Calculated properties

Pb atom dissolved interstitially in amorphous Pd<sub>78</sub>Cu<sub>6</sub>Si<sub>16</sub>, inserted into the largest voids, then relaxed, average over sites; r²SCAN (remark: a learned potential made the glass); Bader charge of Pb at the transition state of the easiest hop: 0.61 e; Bader volume of Pb at the transition state of the easiest hop: 18.5 Å^3; μ(Pb) at the saddle point, lowest-barrier hop: 0.0 μB; closest-atom distance from Pb at the transition state of the lowest-barrier diffusion hop: 2.60 Å
single Pb atom on freestanding pristine monolayer MoTe<sub>2</sub> in the 1H phase, as adsorbed; r2SCAN+rVV10; Bader effective charge of Pb, positive for electron loss: 0.16 e; Hirshfeld atomic spin moment, Pb: 1.38 μB; net magnetic moment (spin): 2 μB; distance of closest approach between Pb and Te atoms: 2.91 Å
Pb adatom on a free-standing 1H-MoSe<sub>2</sub> monolayer containing a single top-layer Se vacancy, where the adatom comes to rest after approaching the upper face; r2SCAN+rVV10; Bader effective charge of Pb, positive for electron loss: 0.46 e; Hirshfeld atomic spin moment, Pb: 0.20 μB; net magnetic moment (spin): 2 μB; distance of closest approach between Pb and Mo atoms: 3.06 Å
Au (Fm-3m, no. 225), substitutional Pb on the Au site at the maximum of the generalized stacking fault energy (GSFE) curve for 1/6[11-2] slip on the (111) plane; r²SCAN; Q<sub>Bader</sub>(Pb), site nearest the fault plane: 0.73 e; nearest-neighbor distance of Pb on the site nearest the fault plane: 2.94 Å; net atomic charge of Pb from Bader analysis, far from the fault: 0.73 e; distance between Pb and its closest neighboring atom, far from the fault: 2.977 Å; ΔV<sub>rel</sub> at a site remote from the fault plane: 10.0 Å^3
isolated Pb atom on free-standing monolayer h-BN with a 55-77 Stone-Wales defect, relaxed adsorption configuration, approached from below; r2SCAN+rVV10 (remark: the atom heals the defect); Bader effective charge of Pb, positive for electron loss: 0.03 e; Hirshfeld atomic spin moment, Pb: 1.71 μB; net magnetic moment (spin): 2 μB; distance of closest approach between Pb and N atoms: 2.77 Å
an extra Pb atom in organosilicate glass (SiCOH) with two methyl groups to three Si, charge +2, mean over cells' lowest sites; r²SCAN (remark: the glass is a bond-switching model); Bader effective charge of Pb, positive for electron loss: 1.54 e; net magnetic moment (spin): 0 μB
Pb adatom on a free-standing 1H-WS<sub>2</sub> monolayer containing a single top-layer S vacancy, where the adatom comes to rest after approaching the upper face; r2SCAN+rVV10; Bader effective charge of Pb, positive for electron loss: 0.55 e; Hirshfeld atomic spin moment, Pb: 0.31 μB; net magnetic moment (spin): 2 μB; distance of closest approach between Pb and W atoms: 3.06 Å
interstitial Pb in a-SiCN:H with 39 at.% H, q = +2, ensemble mean over amorphous models, lowest-energy site in each; r²SCAN (remark: the glass is a bond-switching model); Bader effective charge of Pb, positive for electron loss: 1.19 e; net magnetic moment (spin): 0 μB